Calculated properties

| compound | space group | case | theory | result |
|---|---|---|---|---|
| MoCoNiSi6 | I4mm | -1.5% biaxial strain in the (001) plane | PBE | unit cell dimension a 3.587 angstrom; lattice parameter c 19.30 angstrom; mass density 5.111 g/cm³; mean nearest-neighbor separation 2.340 angstrom; minimum first-shell distance around Mo 2.583 angstrom; longest center-to-vertex distance in the Mo coordination polyhedron 2.625 angstrom |
| Na3Ag2NiO4 | Pmn21 | - | PBE+U | unit cell dimension a 7.775 angstrom; unit-cell edge length b 5.905 angstrom; lattice parameter c 6.165 angstrom |